* TiNi4Cu (F-43m), at a pressure of 10 GPa: r²SCAN volume 11 Å³/atom